Computed values

[PBE+D3(BJ)] tetragonal CsHK2Te (#123): highest phonon frequency at q = 0 for the cell used in the calculation = 913.2 cm⁻¹